Calculated properties

TiSn5O12 (P-421m) by G₀W₀@r2SCAN -> complexity factor of the electrons by G0W0 1, electron mass by G0W0, in the lightest direction 0.24 mₑ, electron mass by G0W0, in the heaviest direction 5.71 mₑ, assured complexity factor of the electrons by G0W0 1, assured density-of-states mass of the electrons by G0W0 0.35 mₑ